{"formula": "Sr2PdNi3Sn4", "sg": "P-4m2", "case": "neutral Sn vacancy (site 2 of 3), 30-atom cell", "xc": "r²SCAN", "mean outward displacement of first-shell atoms from the defect site [angstrom]": 0.100, "displacement d_max of the most displaced host atom [angstrom]": 0.136}
{"formula": "Mg2Cd2HgS5", "sg": "P1, triclinic", "case": "Cu_Mg defect (site 2 of 2), 1-in-6 replacement", "xc": "GGA-PBEsol", "remark": "doubtful", "net spin magnetic moment per cell [Bohr magnetons]": 0.088, "highest spin magnetic moment among all atomic sites [Bohr magnetons]": 0.029}
{"formula": "honeycomb layered Na3SbCo2O6(010) surface", "case": "t_film = 13.6 Å", "xc": "HSE", "theoretical E_gap [eV]": 3.0}
{"formula": "Ba3Ca", "sg": "P-6m2", "case": "(11-20) surface, 8.4 Å film", "xc": "GGA-PBEsol", "remark": "doubtful: a label or description may not fit the structure that was computed", "work function φ [eV]": 2.4}
{"formula": "IrRh3(100) surface", "sg": "I4/mmm, tetragonal", "case": "t_film = 7.6 Å", "xc": "r2SCAN+SOC", "density of states within about 0.2 eV of the Fermi energy [states/eV per atom]": 1.762}
{"formula": "WPt2(001) surface", "sg": "Cmcm, orthorhombic", "case": "t_film = 4.5 Å", "xc": "r²SCAN", "surface formation energy [J m⁻²]": 2.1}
{"formula": "palmierite-type Ba3Nb2O8", "case": "Zr_Ba defect (4-fold site), 1-in-6 replacement", "xc": "vdW-DF", "remark": "doubtful: the moment doesn't fit the electron count, so bands are partly filled on this k-mesh", "net spin magnetic moment per cell [Bohr magnetons]": 0.884, "highest spin magnetic moment among all atomic sites [Bohr magnetons]": 0.387}
{"formula": "Sc2PBi", "sg": "R-3m", "xc": "GGA-PBEsol", "density of states within about 0.4 eV of the Fermi energy [states/eV per atom]": 0.531}
{"formula": "Na4MgGe2Se6", "sg": "C2, monoclinic", "case": "K_Na defect (site 4 of 4), 1-in-8 replacement", "xc": "GGA-PBEsol", "ΔE_sub [eV]": -0.1}
{"formula": "Hf2TaIr", "sg": "P4/mmm, tetragonal", "case": "Ta_Ir× defect, 32 atoms/cell", "xc": "HSE", "density of states within about 0.4 eV of the Fermi energy [states/eV per atom]": 0.728}
{"formula": "SnGe4O9", "sg": "C2, monoclinic", "case": "Sn_i× defect, 28 atoms/cell", "xc": "HSE", "theoretical largest gap near E_F [eV]": 1.220, "theoretical ε(lowest unoccupied) − ε(highest occupied) [eV]": 0.541}
{"formula": "Ga5AlP6", "sg": "Pmm2, orthorhombic", "case": "Al_P× defect (site 2 of 4), 24-atom simulation cell, with respect to the elemental phases", "xc": "GGA-PBEsol", "remark": "doubtful", "formation energy E_f [eV]": 2.9}
{"formula": "Nb5Mo4Ru(101) surface", "sg": "P4/mmm, tetragonal", "case": "t_film = 12.5 Å", "xc": "HSE", "remark": "doubtful: it includes the strain energy of another functional's geometry", "surface formation energy [J m⁻²]": 3.2}
{"formula": "BaCaTa2O6", "sg": "P4/mmm", "case": "neutral F interstitial, 30-atom cell, from the pure elements", "xc": "r2SCAN+rVV10", "formation energy E_f [eV]": -2.3}
{"formula": "Rb2NaRhBr6", "sg": "P-3m1, trigonal", "case": "v_Br× defect, 30 atoms/cell", "xc": "r²SCAN", "net spin magnetic moment per cell [Bohr magnetons]": 1, "highest spin magnetic moment among all atomic sites [Bohr magnetons]": 0.740}
{"formula": "Rb3Na2AuSb2(11-20) surface", "sg": "R-3m, rhombohedral", "case": "t_film = 11.5 Å", "xc": "r²SCAN", "surface formation energy [J m⁻²]": 0.3}
{"formula": "Na3LiO4", "sg": "Amm2, orthorhombic", "xc": "HSE", "mixing energy relative to LiO and NaO in the P42/mnm structure [meV per atom]": 24.56}
{"formula": "Pb2Bi2S3Po2", "sg": "P-3m1, trigonal", "case": "P_Po defect, 1-in-8 replacement", "xc": "r2SCAN+rVV10", "unit-cell parameter a [angstrom]": 4.238, "cell length c [angstrom]": 16.95, "average distance from the dopant site to its 3 nearest neighbors [angstrom]": 2.703, "per-atom volume change ΔV/V_0 [%]": -2.015}
{"formula": "PtTe", "sg": "R-3m", "case": "Ge substituting for Pt, 1 in 14", "xc": "rVV10", "ΔE_sub [eV]": 1.0}
{"formula": "MgHfNiZn(110) surface", "sg": "F-43m, cubic", "case": "t_film = 4.4 Å", "xc": "r2SCAN+rVV10", "remark": "doubtful", "density of states within about 0.2 eV of the Fermi energy [states/eV per atom]": 0.730}
{"formula": "W2Si3Ge", "sg": "Amm2, orthorhombic", "xc": "LAK", "remark": "doubtful: it includes the strain energy of another functional's geometry", "mixing energy relative to WSi2 and WGe2 in the Cmcm structure [meV per atom]": 28.51}
{"formula": "K2NaGaAs2", "case": "(010) thin film, roughly 7 Å in thickness, outermost K sites occupied by Rb", "xc": "HSE", "theoretical E_gap [eV]": 1.0}
{"formula": "KRbCoF6", "sg": "F-43m, cubic", "xc": "HSE", "remark": "doubtful: the run may have ended in a false, metastable or unconverged electronic or spin state", "theoretical E_gap [eV]": 0.9}
{"formula": "LiAg3Bi4Zr2O8Se4", "sg": "C222", "xc": "r²SCAN", "remark": "doubtful: the cell and its end members may not have kept one structure", "mixing energy relative to Li2Bi2ZrO4Se2 and Ag2Bi2ZrO4Se2 in the I4/mmm structure [meV per atom]": 3.691}